## α-cristobalite SiO2(101) with 4.9 single silanols per nm², etch step (*O)3TiF + HF(g) + H2O(g) → (*O)2TiF2···*OH + H2O(g) (HF adding across the Ti-O back bond, with H2O as the proton's relay; Ti in place of the reacting Si atom), 1.63 nm² cell
transition-state theory on HSE06-D3(BJ)//r2SCAN+rVV10 with a ωB97M-V cluster correction results
remark: r2SCAN+rVV10 missed its lab check on barriers; a lower adsorbed state, with the proton already passed, may exist; the products lie above the transition state
log10 of the rate constant in s⁻¹ for reaction from the adsorbed state at 25 °C: 8.2
log10 of the rate constant in s⁻¹ for reaction from the adsorbed state at 250 °C: 10.0
log10 of the rate constant in s⁻¹ for reaction from the adsorbed state at 600 °C: 11.0

## Si(111) with one H bonded to every outermost Si atom, etch step (*Si)SiF3 + HF(g) + HF(g) → *SiH + HF(g) + SiF4(g) (HF breaking the last Si-Si back bond, with a second HF as the proton's relay; once the site has reacted with 2 HF), 1.15 nm² cell
transition-state theory on rev-vdW-DF2//r2SCAN+rVV10 results
remark: r2SCAN+rVV10 missed its lab check on barriers
log10 of the rate constant (s⁻¹) from the adsorbed state at 25 °C: -14.5
log10 of the rate constant (s⁻¹) from the adsorbed state at 250 °C: -3.2
log10 of the rate constant (s⁻¹) from the adsorbed state at 600 °C: 2.9

## β-Si3N4(0001) with 6.0 NH2 and 6.0 NH per nm², reaction Ru(dmbd)(CO)3 → Ru(dmbd)(CO)2* + CO (neutral ligand's displacement; dmbd = 2,3-dimethylbutadiene), 1.50 nm² cell
transition-state theory on ωB97M-V//r2SCAN+rVV10 results
remark: not checked against measurements
log10 of the rate constant in s⁻¹ from the adsorbed state at 100 °C: -10.6
log10 of the rate constant in s⁻¹ from the adsorbed state at 200 °C: -5.6
log10 of the rate constant in s⁻¹ from the adsorbed state at 300 °C: -2.4
log10 of the rate constant in s⁻¹ from the adsorbed state at 400 °C: -0.2

## Ge(110) surface with its remaining dangling bonds terminated by H, reaction SiH2Cl* → SiH* + HCl(g) (elimination from an adsorbed fragment; the group's Cl leaves with one of its own H atoms) at two bonded surface atoms (Ge-SiH2Cl and Ge-H), 1.36 nm² cell
transition-state theory on HSE06-D3(BJ)//r2SCAN+rVV10 results
remark: not checked against measurements; the products lie above the transition state
log10 of the rate constant in s⁻¹ at 300 °C: -9.9
log10 of the rate constant in s⁻¹ at 400 °C: -6.5
log10 of the rate constant in s⁻¹ at 500 °C: -3.9

## clean InN (11-20) facet, reaction Ge (adatom) + In (top layer) → Ge (top layer) + In (adatom) (an adatom's exchange into the top layer), 1.40 nm² cell
transition-state theory on HSE06-D3(BJ)//r2SCAN+rVV10 results
remark: not checked against measurements
log10 of the rate constant in s⁻¹ at 400 °C: 7.0
log10 of the rate constant in s⁻¹ at 550 °C: 8.0
log10 of the rate constant in s⁻¹ at 700 °C: 8.8

## Si0.5Ge0.5(100)-(2×1), with one Cl on each dimer atom, etch step (*Si)GeCl3 + *Si-Cl → *Si-*Si + GeCl4(g), where the two that stay were already bonded before the step (GeCl4 leaving, with a neighbour's Cl; once the site has reacted with 2 Cl2), at a site where one Ge atom starts bonded to Cl at 2.17, Cl at 2.17, Cl at 2.17, Si at 2.52 Å, 1.22 nm² cell
transition-state theory on r2SCAN+rVV10 results
remark: this method missed its lab check on barriers; a lower path may exist; includes the strain of a crowded layer; one random arrangement of the alloy
log10 of the rate constant for crossing the barrier (in s⁻¹) at 25 °C: 6.4
log10 of the rate constant for crossing the barrier (in s⁻¹) at 250 °C: 10.0
log10 of the rate constant for crossing the barrier (in s⁻¹) at 600 °C: 11.9

## otherwise H-covered AlN(0001), reaction Mg(C5H5)2(g) + NH2* → NH(MgC5H5)* + C5H6(g) (exchange with a surface group; the two bonds swap partners) at a surface Al atom, H on three top atoms in four, a neighbouring Al bears H, 1.00 nm² cell
transition-state theory on HSE06-D3(BJ)//r2SCAN+rVV10 results
remark: not checked against measurements; the surface rearranged as it relaxed
lg(k/s⁻¹), intermediate → TS, at 1100 °C: 6.8
lg(k/s⁻¹), intermediate → TS, at 1350 °C: 7.8
lg(k/s⁻¹), intermediate → TS, at 1600 °C: 8.6

## H-covered Si(001)-(2×1) whose reaction site has one As atom directly underneath, reaction H* + H* → H2(g) (recombinative desorption) at the two atoms of one dimer (Si-H and Si-H), 2.36 nm² cell
transition-state theory on r2SCAN+rVV10 results
remark: this method missed its lab check on barriers
log10 of the rate constant in s⁻¹ at 400 °C: -2.4
log10 of the rate constant in s⁻¹ at 600 °C: 1.3
log10 of the rate constant in s⁻¹ at 800 °C: 3.7
log10 of the rate constant in s⁻¹ at 1000 °C: 5.4

## clean In2O3(111), bixbyite (D5_3) structure, ligand transfer O* + NbCl5 → O-NbCl4* + Cl*, which hands Cl to a top In atom (originally bonded to 5 O), 1.78 nm² cell
transition-state theory on RPBE//r2SCAN+rVV10 results
remark: not checked against measurements; a higher saddle may lie on the way
log10 of the rate constant (s⁻¹) from the adsorbed state at 150 °C: -3.7
log10 of the rate constant (s⁻¹) from the adsorbed state at 250 °C: -0.7
log10 of the rate constant (s⁻¹) from the adsorbed state at 350 °C: 1.3

## bilayer-stepped 4H-SiC(000-1), otherwise H-saturated, reaction CH3* → CH2* + H* (decomposition of an adsorbed fragment; the group's H moves to a surface Si atom that is two bonds from its site) at two neighbouring atoms of a step's edge (Si-CH3 and bare Si), 2.62 nm² cell
transition-state theory on rev-vdW-DF2//r2SCAN+rVV10 results
remark: r2SCAN+rVV10 missed its lab check on barriers
log10 of the rate constant in s⁻¹ at 1100 °C: 8.5
log10 of the rate constant in s⁻¹ at 1350 °C: 9.2
log10 of the rate constant in s⁻¹ at 1600 °C: 9.8

## H-passivated Si(001)-(2×1) with −3.0% biaxial in-plane strain, reaction Sn (second layer) + Si (top layer) → Sn (top layer) + Si (second layer) (direct exchange between the top two layers; the two bonded atoms swap places directly, with no adatom or vacancy to help), 2.22 nm² cell
transition-state theory on HSE06-D3(BJ)//r2SCAN+rVV10 results
remark: not checked against measurements
log10 of the rate constant in s⁻¹ at 400 °C: -4.6
log10 of the rate constant in s⁻¹ at 600 °C: -0.4
log10 of the rate constant in s⁻¹ at 800 °C: 2.3
log10 of the rate constant in s⁻¹ at 1000 °C: 4.1

## clean GaP (110) facet, reaction Be (adatom) + Ga (top layer) → Be (top layer) + Ga (adatom) (an adatom's exchange into the top layer), 1.25 nm² cell
transition-state theory on rev-vdW-DF2//r2SCAN+rVV10 results
remark: not checked against measurements
lg(k/s⁻¹), intermediate → TS, at 400 °C: 8.0
lg(k/s⁻¹), intermediate → TS, at 550 °C: 8.9
lg(k/s⁻¹), intermediate → TS, at 700 °C: 9.5